Calculated properties

When a (110)-oriented surface of Ta3WMo intermetallic [C2/m] (8.6-Å-thick slab) is calculated with PBEsol, the surface energy is 3.3 J/m2.